Computed values

At the r2SCAN level, W at a Σ = 19 (116)[1-10] symmetric tilt GB in body-centred cubic Mo (one solute atom per 0.61 nm²) (remark: this method missed its lab check) shows a segregation energy from a substitutional site in bulk Mo (negative if bound) (most stable site) of 0.00 eV.